{"formula": "Al3AsP2", "sg": "Cmc21", "xc": "r²SCAN", "net magnetic moment μ [μB/atom]": 0.0}
{"formula": "Rb2BeTe2", "sg": "#72", "xc": "r²SCAN", "net magnetic moment μ [μB/atom]": 0.0}
{"formula": "Li8Sn", "sg": "#139", "xc": "r²SCAN", "net magnetic moment μ [μB/atom]": 0.0}
{"formula": "Fe3CrO6", "sg": "#146", "xc": "r2SCAN+U", "net magnetic moment μ [μB/atom]": 0.2}
{"formula": "BaCuB2O5", "sg": "C2", "xc": "PBE", "net magnetic moment μ [μB/atom]": 0.0}
{"formula": "Fe5Nb2O12", "sg": "#146", "xc": "r2SCAN+rVV10", "remark": "the magnetic order is undecided", "net magnetic moment μ [μB/atom]": 0.0}
{"formula": "Cs3Rb4Ba2Ni", "sg": "#12", "xc": "r²SCAN", "net magnetic moment μ [μB/atom]": 0.0}
{"formula": "LiY2AlSi2", "sg": "#189", "xc": "r²SCAN", "net magnetic moment μ [μB/atom]": 0.1}